Formula & Symmetry & Case & Functional & Remark & Net moment [μB/atom] \\
\hline
monoclinic TaNi$_{7}$ & C2/m & - & PBEsol+SOC & - & 0.1 \\
orthorhombic Mn$_{2}$SnPb$_{3}$ & Fmm2 & - & rev-vdW-DF2 & - & 0.9 \\
tetragonal ScFe$_{2}$CoC & P4/mmm & - & DFT-r2SCAN & doubtful: two programs disagree under PBEsol & 1.1 \\
rutile VO$_{2}$ & - & +2.25% shear strain between [110] and [001] & mBEEF & - & 0.3 \\
trigonal Ba$_{3}$Fe$_{2}$SnO$_{9}$ & P$\bar{3}$m1 & - & PBEsol+SOC & - & 0.5 \\
tetragonal Fe$_{2}$ZnAl & I4/mmm & spins ferromagnetic & HSE12 & - & 1.3 \\
trigonal Mn$_{2}$Pt$_{5}$Co & P3m1 & - & DFT-r2SCAN & - & 1.4 \\
tetragonal RuPd$_{3}$Ge$_{2}$Si$_{2}$ & P4mm & +1.5% biaxial strain in the (001) plane, other dimensions held & MS0 & - & 0.1 \\